DFT results

| formula | space group | measured | method | remark | result |
|---|---|---|---|---|---|
| Zr6RuBr15 | No. 229 | - | r²SCAN+rVV10 | - | formation enthalpy -1.51 eV/atom |
| KMgAs | P4/nmm | - | r²SCAN+rVV10 | - | energy spacing of the two uppermost valence bands 0.00 eV |
| PaHTeBr | No. 160 | - | r²SCAN+rVV10 | - | reflectance at 450 nm 32 %; reflectance at 550 nm 33 %; reflectance at 633 nm 27 %; reflectance at 650 nm 27 % |
| Sc2ZrRu2 | No. 65 | - | DFT (r2SCAN) | - | nearest-neighbour Sc–Ru distance 2.74 angstrom; nearest-neighbour Zr–Ru distance 2.81 angstrom |
| SmCuSi | P63/mmc | - | DFT (r2SCAN) | - | interband part of Im ε(ω) at a photon energy of 3 eV 8.1; interband part of Im ε(ω) at a photon energy of 5 eV 11 |
| CrO(SO4) | No. 62 | - | r²SCAN+U | - | magnitude of the S quadrupole coupling constant 2.05 MHz; highest ν_NQR(S) 1.11 MHz |
| YbCd(OH)2Br2 | No. 156 | - | r²SCAN+rVV10 | - | ρλ along the worst axis 712 ×10⁻¹⁶ Ω m²; spin polarization P of the electric current 75 % |
| FeO | No. 12 | FeO (cubic wustite, Fm-3m): bulk modulus 149 GPa (298 K, isothermal, nonstoichiometric Fe_xO with x = 0.90-0.98, fitted with pressure derivative 3.5, hydrostatic X-ray compression); FeO (cubic, Fm-3m): shear modulus 46.8 GPa (single crystal, isotropic average from single-crystal constants, nonstoichiometric wüstite, zero-pressure value of linear fit, GHz ultrasonic interferometry); FeO (wüstite, Fm-3m): density 5.7 g/cm³ | r²SCAN+U | - | modulus of rigidity 56.2 GPa; elastic modulus 151 GPa; Poisson ratio (ν) 0.34; ρ 5.75 g cm⁻³; bulk modulus (K) 142 GPa; universal elastic anisotropy (AU) 1.3 |
| Na2CeUCl8 | No. 10 | - | hybrid DFT (HSE06) | - | computed bandgap energy 2.52 eV |
| Sc3CuAu2In3 | No. 189 | - | DFT (r2SCAN) | - | unscreened free-electron (Drude) plasma energy 3.18 eV; lowest of the three principal unscreened plasma energies 1.16 eV; lowest plasmon energy 12.31 eV; −Re(ε)/Im(ε) at a wavelength of 633 nm 0.12; percentage of solar radiation absorbed by an opaque slab 41 %; visible transmittance T_vis at a film thickness of 10 nm 23 % |
| Au3InSn2 | I4/mmm | - | DFT (r2SCAN) | - | mean atoms-in-molecules (AIM) charge on Au -0.78 e; mean atoms-in-molecules (AIM) charge on In 0.77 e; mean atoms-in-molecules (AIM) charge on Sn 0.78 e |
| CoCr3(PO4)6 | No. 1 | - | r²SCAN+U | - | Co 3d orbital occupancy per atom 6.7; centroid of the occupied Co 3d PDOS (EF = 0) -5.03 eV; Cr 3d orbital occupancy per atom 3.9; centroid of the occupied Cr 3d PDOS (EF = 0) -3.80 eV; P 3p orbital occupancy per atom 1.0; centroid of the occupied P 3p PDOS (EF = 0) -5.38 eV |
| TlScS2 | No. 166 | - | DFT (r2SCAN) | - | electron effective mass in the ab plane 0.79 m₀; effective electron mass in the c direction 0.86 m₀ |
| K2U2TiSe6 | No. 12 | - | r²SCAN+rVV10 | - | DOS at the Fermi level (SOC included) 0.23 per eV per atom |
| ZrP5 | No. 11 | - | DFT (r2SCAN) | - | mean atoms-in-molecules (AIM) charge on Zr 1.79 e; mean atoms-in-molecules (AIM) charge on P -0.36 e |
| LaTmO3 | No. 62 | - | r²SCAN shifted to the HSE06 gap | - | n(0) 1.97; ε_inf 3.87; real part of the complex refractive index at 589 nm 2.00; birefringence in the long-wavelength limit 0.044; optical birefringence at 589 nm 0.047; Vd 46 |
| ZnGa14Al | No. 123 | - | DFT (r2SCAN) | elastically unstable | ρ 6.36 g cm⁻³ |
| Na6CoS4 | No. 186 | - | hybrid DFT (HSE06) | - | computed smallest direct gap 3.25 eV |
| ThMn12-type YCo12 | - | - | DFT (r2SCAN) | - | shortest Co–Co bond length 2.30 angstrom; nearest-neighbour Y–Co distance 2.97 angstrom |
| RbTi4O8 | No. 8 | - | hybrid DFT (HSE06) | - | computed smallest direct gap 1.20 eV |
| C9H11ClN4 | No. 2 | - | r²SCAN+rVV10 | - | modulus of rigidity 4.0 GPa; elastic modulus 10.7 GPa; Poisson ratio (ν) 0.33; ρ 1.44 g cm⁻³; bulk modulus (K) 10.6 GPa; universal elastic anisotropy (AU) 2.8 |
| CsBrO3 | No. 160 | - | DFT (r2SCAN) | - | B/G 1.71; longitudinal acoustic velocity 2.86 km s⁻¹; transverse elastic wave velocity vt 1.64 km s⁻¹; average acoustic velocity 1.82 km s⁻¹; Debye characteristic temperature 199 K; glass limit of κ_lat 0.46 W/mK |
| Ti3GaB4 | Pmmm | - | DFT (r2SCAN) | - | formation enthalpy -0.90 eV/atom |
| Ca3Bi2Sb | No. 193 | - | r²SCAN+rVV10 | - | elastic tensor component C11 60.2 GPa; elastic tensor component C12 33.4 GPa; elastic tensor component C13 19.6 GPa; elastic tensor component C33 87.4 GPa; elastic tensor component C44 22.4 GPa |